DFT results

Q: What does r2SCAN give for Ti4CuNi in P4/mmm (at 2 GPa)?
A: The volume per atom is 14.6 Å3/atom.

Q: What does LDA give for AgCl5Na4 in Immm?
A: The formation energy is -1.68 eV per atom.

Q: What does HSE06+BSE give for AlKSe2 in I4/mcm (+2.4% biaxial strain in the (001) plane)?
A: The reflectivity at 589 nm is 16.94 % and the refractive index n (λ = 589 nm) is 2.399.

Task: estimate the PBEsol result for Cl6HgNa2Sn in R3.
Answer: crystallographic density Dx 3.663 g/cm3, average distance from each atom to its closest neighbor 2.703 angstrom, lattice constant a 6.965 angstrom, unit-cell parameter c 18.71 angstrom and mean Hg-site bond distance (CN = 6) 2.684 angstrom